{"formula": "HfTi2Pd4As4", "sg": "Pm, #6", "xc": "r2SCAN meta-GGA", "remark": "metallic, and in good metals electrons carry most of the heat", "bulk over shear modulus": 2.54, "longitudinal sound speed [km/s]": 4.88, "transverse sound speed [km/s]": 2.48, "mean sound speed [km/s]": 2.78, "Debye temperature [K]": 322, "minimum lattice thermal conductivity [W/(m K)]": 0.83}
{"formula": "LaPdSb", "sg": "P63/mmc, #194", "xc": "r2SCAN+rVV10", "electrons per atom (filled shells, La 5d)": 2.0, "band centre from the Fermi level (filled shells, La 5d) [eV]": -3.03, "electrons per atom (filled shells, La 4f)": 0.2, "band centre from the Fermi level (filled shells, La 4f) [eV]": -2.18, "electrons per atom (filled shells, Pd 4d)": 9.4, "band centre from the Fermi level (filled shells, Pd 4d) [eV]": -3.53}
{"formula": "CsTl3Br4", "sg": "Cmmm", "xc": "r2SCAN+rVV10", "mean electron mass [electron masses]": 0.41}
{"formula": "Pd2HfGe", "sg": "Cmcm", "xc": "r2SCAN meta-GGA", "volume [Å³ per atom]": 16.5}
{"formula": "ordered Rb0.5K0.5I", "sg": "R-3m, #166", "xc": "r2SCAN+rVV10", "quadrupole coupling size (K) [MHz]": 0.282, "highest NQR line (K) [MHz]": 0.141, "field gradient Vzz (I) [×10²¹ V/m²]": -0.027, "field gradient's asymmetry (I)": 0.00, "quadrupole coupling size (I) [MHz]": 0.442, "highest NQR line (I) [MHz]": 0.133}
{"formula": "Cs2MoO2S2", "sg": "C2/c, #15", "xc": "r2SCAN+rVV10", "field gradient Vzz (Cs) [×10²¹ V/m²]": 3.72, "field gradient's asymmetry (Cs)": 0.57, "quadrupole coupling size (Cs) [MHz]": 0.309, "highest NQR line (Cs) [MHz]": 0.064, "field gradient Vzz (Mo) [×10²¹ V/m²]": -3.39, "field gradient's asymmetry (Mo)": 1}
{"formula": "KAgFe2Cl8", "sg": "P-3m1", "xc": "r2SCAN+U+rVV10", "energy of formation [eV per atom]": -1.14}
{"formula": "C11H18N2O3S2", "sg": "P-1, #2", "xc": "r2SCAN+rVV10", "electrons per atom (filled shells, N 2p)": 3.2, "band centre from the valence band top (filled shells, N 2p) [eV]": -5.36, "electrons per atom (filled shells, S 3p)": 4.1, "band centre from the valence band top (filled shells, S 3p) [eV]": -2.06}
{"formula": "Ti6RhAu", "sg": "Pm-3, #200", "xc": "r2SCAN meta-GGA", "wavelength (dip in reflectance) [nm]": 420, "reflectance (dip in reflectance) [%]": 43}
{"formula": "Ni3Ir2Zn", "sg": "P-1, #2", "xc": "r2SCAN meta-GGA", "energy of formation [eV per atom]": -0.04}
{"formula": "CaY2F8", "sg": "Cm, #8", "xc": "r2SCAN meta-GGA", "electron density of states mass [m_e]": 1.1, "effective density of conduction states at 300 K [per cm³]": 2.8e+19, "distance to the next conduction band [eV]": 0.71, "hole mass [m_e]": 6.7, "hole density of states mass [m_e]": 10, "effective density of valence states at 300 K [per cm³]": 8.2e+20}
{"formula": "YPd5P", "sg": "P4/mmm, #123", "xc": "r2SCAN meta-GGA", "resistivity times mean free path along worst axis [×10⁻¹⁶ Ω m²]": 24.6}
{"formula": "CoSb2F12", "sg": "P-1, #2", "xc": "r2SCAN+U+rVV10", "mean electron mass [electron masses]": 0.77}
{"formula": "C16H16CdN6O8", "sg": "P-1, #2", "xc": "r2SCAN+rVV10 shifted to the HSE06 gap", "refractive index at 589 nm (at 8° from a)": 1.64, "refractive index at 589 nm (at 23° from c)": 1.86, "refractive index at 589 nm (at 37° from b)": 1.90}
{"formula": "Li14MgSi4", "sg": "I-42d, #122", "xc": "r2SCAN shifted to the HSE06 gap", "refractive index at long wavelengths": 4.00, "electronic permittivity": 16.0, "refractive index at 589 nm": 4.14, "birefringence at long wavelengths": 0.062, "birefringence at 589 nm": 0.193, "onset of direct absorption at 1 per μm [eV]": 0.60}
{"formula": "CaMg9Ag2", "sg": "I41/amd, #141", "xc": "r2SCAN meta-GGA", "plasma frequency [eV]": 3.97, "rms Fermi velocity [×10⁵ m/s]": 5.47, "resistivity times mean free path [×10⁻¹⁶ Ω m²]": 18.5, "lowest plasma frequency [eV]": 3.22, "highest plasma frequency [eV]": 4.30, "resistivity times mean free path along best axis [×10⁻¹⁶ Ω m²]": 16.2}